Computed values

compound	system	theory	remark	base-10 logarithm of the uptake rate on Cu(111) relative to SiOCH at 150 °C	base-10 logarithm of the uptake rate on Cu(111) relative to SiOCH at 250 °C	base-10 logarithm of the uptake rate on Cu(111) relative to SiOCH at 350 °C
Cu(111) (bare) versus SiOCH, represented by methylated amorphous SiO<sub>2</sub> with 2.8 Si–CH<sub>3</sub> and 1.4 OH per nm²	initial uptake of pentakis(dimethylamido)tantalum after the inhibitor (dimethylamino)trimethylsilane (100 Pa; a full layer wherever it stays), gas-phase precursor at a pressure of 10 Pa	transition-state theory on rev-vdW-DF2//r2SCAN+rVV10 (no better than guessing on published processes)	this method missed its lab check on sticking probabilities; first steps on ideal surfaces, not a film's selectivity; one patch of a glass that a learned potential made; the slab may have a lower form; this approach missed its lab check on selectivity; uptake on Cu(111) may be too high	8.2	6.7	5.7